Ti2FeN (R-3m) | r2SCAN | maximum magnetic moment on an individual atom: 2.48 μB | μ_0M_s: 0.00 T | magnitude of the spin polarisation P at the Fermi energy: 0.00 % | energy advantage of parallel spin alignment over the best alternative arrangement: -5 meV per magnetic atom
hexagonal Zn2FeScO5 (zinc iron scandium oxide) (P63/mmc, #194) | r²SCAN+U | maximum magnetic moment on an individual atom: 3.78 μB | μ_0M_s: 0.00 T | energy advantage of parallel spin alignment over the best alternative arrangement: -222 meV per magnetic atom
tetragonal Co2BPSe6 (P42nm, #102) | r²SCAN+rVV10 | maximum magnetic moment on an individual atom: 2.11 μB | μ_0M_s: 0.00 T | energy advantage of parallel spin alignment over the best alternative arrangement: -178 meV per magnetic atom
triclinic K3Mn5Al2TiO16 (P1, #1) | r²SCAN+rVV10 (remark: the magnetic order is undecided) | maximum magnetic moment on an individual atom: 3.14 μB | μ_0M_s: 0.26 T | energy advantage of parallel spin alignment over the best alternative arrangement: -20 meV per magnetic atom
orthorhombic CsNiO2 (cesium nickel oxide) (Cmce, #64) | r2SCAN | maximum magnetic moment on an individual atom: 1.68 μB | μ_0M_s: 0.00 T | energy advantage of parallel spin alignment over the best alternative arrangement: -142 meV per magnetic atom
triclinic MgPdV2O6 (magnesium palladium vanadium oxide) (P1, #1) | r²SCAN+U | maximum magnetic moment on an individual atom: 0.76 μB | μ_0M_s: 0.00 T | energy advantage of parallel spin alignment over the best alternative arrangement: -1 meV per magnetic atom
orthorhombic Co3SnSi (cobalt tin silicide) (Pnma, #62) | r2SCAN | maximum magnetic moment on an individual atom: 1.37 μB | μ_0M_s: 0.00 T | magnitude of the spin polarisation P at the Fermi energy: 0.00 % | energy advantage of parallel spin alignment over the best alternative arrangement: -22 meV per magnetic atom
orthorhombic Ru2O5 (ruthenium oxide) (C2221, #20) | r²SCAN+rVV10 | maximum magnetic moment on an individual atom: 0.94 μB | μ_0M_s: 0.00 T | magnitude of the spin polarisation P at the Fermi energy: 0.00 %
tetragonal LaVAs2 (lanthanum vanadium arsenide) (P4/nmm, #129) | r2SCAN | maximum magnetic moment on an individual atom: 1.58 μB | μ_0M_s: 0.00 T | magnitude of the spin polarisation P at the Fermi energy: 0.00 % | energy advantage of parallel spin alignment over the best alternative arrangement: -112.4 meV per magnetic atom
Ni2In2O5 (C2/c) | r²SCAN+U | maximum magnetic moment on an individual atom: 1.66 μB | μ_0M_s: 0.00 T | energy advantage of parallel spin alignment over the best alternative arrangement: -40 meV per magnetic atom
monoclinic La2CuFeO6 (lanthanum copper iron oxide) (P21/c, #14) | HSE06 | maximum magnetic moment on an individual atom: 3.87 μB | μ_0M_s: 0.30 T
ordered lithium ferrite (LiFe5O8) | r²SCAN+U | maximum magnetic moment on an individual atom: 3.92 μB | μ_0M_s: 0.40 T | energy advantage of parallel spin alignment over the best alternative arrangement: -265 meV per magnetic atom; vs measured: saturation magnetisation = 0.39 T (saturation)